We ran PBEsol+DMFT on a (0001)-cut slab of MnIr₂Al₄ (roughly 13 angstroms thick, using the ordered phase's crystallographic axes, outermost aluminum atoms replaced by tin) and found that its calculated Eg is 0.00 eV.
We ran PBEsol on AuCuIn₄ (101) [P4/mmm] (11.1 Å thick film) and found that its density of states within about 0.2 eV of the Fermi energy is 0.452 states/eV per atom.